Calculated properties

AM05 run on RbVCl6 (space group R-3) finished: calculated direct band gap = 1.059 eV
PBEsol run on Sr3PdAs4 (space group Immm) finished: bulk modulus K = 54 GPa
HSE06 run on In3Ga3NPSb4 (space group Pmm2) finished: volume = 26.6 A^3/atom
r2SCAN run on Ba2PbV6O18 (space group C222) finished: volume = 15.4 A^3/atom
WC run on Ti3Mo (space group Cmcm) finished: calculated bandgap energy = 0.00 eV
GW (G₀W₀@HSE06) run on SrInGeH (space group P3m1) finished: calculated direct band gap = 1.362 eV
HSE06 run on SrCaRh4Sn4 (space group Cmmm), uniaxial strain ∥ [001]: +3% finished: calculated bandgap energy = 0.00 eV
LDA run on In6As2Se3S (space group C2) finished: DOS near E_F (about ±0.4 eV) = 0.277 states/eV per atom
PET-OMAD-S (machine-learned potential) run on BaSr3Mg2As2P2 (space group Cm) finished: ΔH_f = -1.05 eV/atom
PBEsol run on Pt2CdCu (space group P4/mmm) (remark: without LO-TO splitting) finished: ω_max(Γ) = 226 cm-1
PET-MAD-S 1.6+D3(BJ) (machine-learned potential) run on LiGaS2 (space group P-4m2) finished: elastic stiffness constant C44 = 26.65 GPa, Poisson's ratio ν_H in the Hill approximation = 0.296, longitudinal acoustic velocity (polycrystalline average) = 5.277 km s⁻¹, transverse elastic wave velocity in the polycrystal = 2.839 km s⁻¹, elastic Debye temperature θ_D = 351.4 K
optB88-vdW run on MgLi2SiTe4 (space group I-42m) finished: elastic stiffness constant C33 = 31.47 GPa, elastic stiffness constant C44 = 10.11 GPa, Poisson's ratio ν_H in the Hill approximation = 0.338, longitudinal acoustic velocity (polycrystalline average) = 3.171 km s⁻¹, transverse elastic wave velocity in the polycrystal = 1.567 km s⁻¹, elastic Debye temperature θ_D = 167.1 K
sX-LDA run on Au2Si (space group Fm-3m) finished: DOS near E_F (about ±0.2 eV) = 0.316 states/eV per atom, mean Fermi velocity ⟨v_F⟩ = 13.27 10⁵ m/s
LDA run on K2BaSrSb2 (space group P-4m2) finished: effective mass of electrons = 0.21 m0
r2SCAN run on Ga2Al2TeS3Se2 (space group P1) finished: ΔH_f = -0.86 eV/atom
r2SCAN+D4 run on Ca3Mg3N4 (space group C2) (remark: doubtful) finished: average electronic part of the relative permittivity = 6.056, n_∞ (orientational average) = 2.461